Formula & Space group & System & Functional & Remark & Result \\
\hline
Ag1 Sb1 Sn2 & P4/mmm & - & r2SCAN meta-GGA & doubtful: differences from other cells or methods may come from unequal k-meshes, smearings or other settings & lowest optical-branch frequency at the BZ center (negative for an imaginary mode) -44.69 cm⁻¹ \\
intermetallic NiPdAg$_{4}$ & Pmmm & lattice parameters set to PtPdAg$_{4}$ values & HSE06 hybrid DFT & - & lowest optical-branch frequency at the BZ center (negative for an imaginary mode) 41.19 cm⁻¹ \\
beta-GaS & P63/mmc & - & HSE06+D3 & - & lowest optical-branch frequency at the BZ center (negative for an imaginary mode) 24.76 cm⁻¹ \\
CsRbK$_{2}$Se$_{2}$ (cesium rubidium potassium selenide) & P4mm & - & r2SCAN meta-GGA & - & lowest optical-branch frequency at the BZ center (negative for an imaginary mode) 36.65 cm⁻¹; mean clamped-ion dielectric constant 3.423; zero-frequency electronic refractive index (directional average) 1.850; Δn (n$_{e}$ − n$_{o}$) 0.033 \\
Al1 As1 In1 P1 & Pmm2 & (001) biaxial strain, ε = +2% & r2SCAN meta-GGA & - & lowest optical-branch frequency at the BZ center (negative for an imaginary mode) 88.27 cm⁻¹; lattice thermal conductivity at 300 K, averaged over x, y and z 29.64 W/(m·K); lattice thermal conductivity (κ$_{xx}$ + κ$_{yy}$ + κ$_{zz}$)/3 at 300 K with one isotope per element 29.73 W/(m·K) \\
CuAlTe2 & Pm & at 0.5 GPa & PET-OMAD-S+D3(BJ) (machine-learned potential) & doubtful & lowest optical-branch frequency at the BZ center (negative for an imaginary mode) 35.77 cm⁻¹ \\
AgB (silver boride) & I4/mmm & - & SevenNet-l3i5 (machine-learned potential) & - & lowest optical-branch frequency at the BZ center (negative for an imaginary mode) -158.2 cm⁻¹ \\
ordered Ge$_{0.75}$Sn$_{0.25}$ & C2/m & - & GGA-PBEsol & metallic, and in good metals electrons carry most of the heat; the lattice part leaves out scattering by electrons, so may be too high & lowest optical-branch frequency at the BZ center (negative for an imaginary mode) 44.93 cm⁻¹; lattice thermal conductivity at 300 K, averaged over x, y and z 21.29 W/(m·K); lattice thermal conductivity (κ$_{xx}$ + κ$_{yy}$ + κ$_{zz}$)/3 at 300 K with one isotope per element 22.71 W/(m·K) \\
Ta$_{8}$AlGaGe$_{2}$ (tantalum aluminum gallium germanide) & P422 & +2.4% equibiaxial strain in (001), other strain components zero & GGA-PBEsol & - & lowest optical-branch frequency at the BZ center (negative for an imaginary mode) 84.09 cm⁻¹ \\
Ga2AlBSb4 & I-42m & - & PET-OMAD-S (machine-learned potential) & - & lowest optical-branch frequency at the BZ center (negative for an imaginary mode) 65.21 cm⁻¹; lattice thermal conductivity at 300 K, averaged over x, y and z 26.53 W/(m·K); lattice thermal conductivity perpendicular to the c axis at 300 K 27.96 W/(m·K); lattice thermal conductivity κ$_{L}$ along c at 300 K 23.66 W/(m·K); lattice thermal conductivity (κ$_{xx}$ + κ$_{yy}$ + κ$_{zz}$)/3 at 300 K with one isotope per element 26.98 W/(m·K) \\
Be3 Se1 Te3 Zn1 & Pm & (100) biaxial strain, ε = +1% & GGA-PBEsol & - & lowest optical-branch frequency at the BZ center (negative for an imaginary mode) 54.09 cm⁻¹ \\
Y2ScPt6Pd3 & C2/m & +1.5% biaxial strain in the (010) plane & GGA-PBEsol & - & lowest optical-branch frequency at the BZ center (negative for an imaginary mode) 68.76 cm⁻¹ \\
PtS & P42/m & -1.5% biaxial strain in the (001) plane & GGA-PBEsol & - & lowest optical-branch frequency at the BZ center (negative for an imaginary mode) 71.18 cm⁻¹ \\
Cd2HgMgS4 & Pmm2 & - & HSE06 hybrid DFT & - & lowest optical-branch frequency at the BZ center (negative for an imaginary mode) 35.25 cm⁻¹ \\
ordered Ba$_{0.5}$Sr$_{0.5}$Te & R-3m & - & GGA-PBEsol & - & lowest optical-branch frequency at the BZ center (negative for an imaginary mode) 80.00 cm⁻¹; mean clamped-ion dielectric constant 6.272; zero-frequency electronic refractive index (directional average) 2.504; Δn (n$_{e}$ − n$_{o}$) 0.007 \\
C1 Cl1 N1 & Pmmn & under 1.5 GPa pressure & r2SCAN+D3(BJ) & - & lowest optical-branch frequency at the BZ center (negative for an imaginary mode) 84.62 cm⁻¹ \\
VSe & P-6m2 & - & HSE06 hybrid DFT & - & lowest optical-branch frequency at the BZ center (negative for an imaginary mode) 318.3 cm⁻¹ \\
KGaSnS$_{4}$ (potassium gallium tin sulfide) & I-4 & (001) biaxial strain, ε = +1.5% & GGA-PBEsol & - & lowest optical-branch frequency at the BZ center (negative for an imaginary mode) 68.74 cm⁻¹; mean clamped-ion dielectric constant 4.894; zero-frequency electronic refractive index (directional average) 2.212; Δn (n$_{e}$ − n$_{o}$) -0.071 \\
Rb2K2BeAsP & R3m & -1% uniaxial strain along [11-20] & GGA-PBEsol & - & lowest optical-branch frequency at the BZ center (negative for an imaginary mode) 38.73 cm⁻¹ \\
ordered Ir$_{3}$Si$_{0.5}$Ge$_{0.5}$ & I-42m & +2.25% strain applied along the [001] axis & PET-MAD-S 1.6 (machine-learned potential) & - & lowest optical-branch frequency at the BZ center (negative for an imaginary mode) 44.21 cm⁻¹ \\
ordered W$_{0.5}$Mo$_{0.5}$C & Pmm2 & - & GGA-PBEsol & - & lowest optical-branch frequency at the BZ center (negative for an imaginary mode) 197.5 cm⁻¹ \\
scandium digermanide & Cmcm & (001) biaxial strain, ε = +1% & GGA-PBEsol & - & lowest optical-branch frequency at the BZ center (negative for an imaginary mode) 84.01 cm⁻¹ \\
Ge2 S8 Si1 Sn1 & P-4 & - & GGA-PBEsol & - & lowest optical-branch frequency at the BZ center (negative for an imaginary mode) 57.99 cm⁻¹; mean clamped-ion dielectric constant 5.988; lattice thermal conductivity at 300 K, averaged over x, y and z 2.342 W/(m·K); lattice thermal conductivity perpendicular to the c axis at 300 K 2.249 W/(m·K); lattice thermal conductivity κ$_{L}$ along c at 300 K 2.527 W/(m·K); lattice thermal conductivity (κ$_{xx}$ + κ$_{yy}$ + κ$_{zz}$)/3 at 300 K with one isotope per element 2.367 W/(m·K) \\
Sc2Ru2Al & Immm & - & PET-OMat-S (machine-learned potential) & - & lowest optical-branch frequency at the BZ center (negative for an imaginary mode) 121.9 cm⁻¹ \\
Zr2Co2Ni & Immm & - & HSE06 hybrid DFT & doubtful: it relaxed to a cell whose proportions differ from the given one's by over 8% & lowest optical-branch frequency at the BZ center (negative for an imaginary mode) 118.2 cm⁻¹ \\
TiTaCo$_{2}$Si$_{2}$ (titanium tantalum cobalt silicide) & Amm2 & -3.6% equibiaxial strain in (010), other strain components zero & PET-OMat-S (machine-learned potential) & - & lowest optical-branch frequency at the BZ center (negative for an imaginary mode) 123.9 cm⁻¹ \\
NiAs-type SnCu & - & strained +4.5% in shear between [0001] and [11-20] & HSE06 hybrid DFT & - & lowest optical-branch frequency at the BZ center (negative for an imaginary mode) 88.74 cm⁻¹ \\
Cd2 S2 Se3 Zn3 & R3m & (11-20) biaxial strain, ε = -2% & PET-OMAD-S (machine-learned potential) & - & lowest optical-branch frequency at the BZ center (negative for an imaginary mode) 27.82 cm⁻¹ \\
tetragonal BiOBr & P4/nmm & - & r2SCAN meta-GGA & - & lowest optical-branch frequency at the BZ center (negative for an imaginary mode) 53.49 cm⁻¹ \\
Ge1 S1 Y2 & I-42d & lattice parameters set to In$_{2}$GeS values & PET-MAD-S 1.6 (machine-learned potential) & - & lowest optical-branch frequency at the BZ center (negative for an imaginary mode) -58.66 cm⁻¹ \\
B5 N4 P1 & I-4 & +2.4% strain applied along the [001] axis & GGA-PBEsol & - & lowest optical-branch frequency at the BZ center (negative for an imaginary mode) 492.8 cm⁻¹; lattice thermal conductivity at 300 K, averaged over x, y and z 182.3 W/(m·K); lattice thermal conductivity perpendicular to the c axis at 300 K 181.2 W/(m·K); lattice thermal conductivity κ$_{L}$ along c at 300 K 184.6 W/(m·K); lattice thermal conductivity (κ$_{xx}$ + κ$_{yy}$ + κ$_{zz}$)/3 at 300 K with one isotope per element 209.6 W/(m·K) \\
ZnNbF$_{6}$ (zinc niobium fluoride) & P312 & +2.4% equibiaxial strain in (0001), other strain components zero & PET-OMAD-S (machine-learned potential) & - & lowest optical-branch frequency at the BZ center (negative for an imaginary mode) 101.4 cm⁻¹ \\